crystal, symmetry, theory, E_f [eV/atom]
monoclinic C4H12CuN2O6, #15, r²SCAN+rVV10, -0.68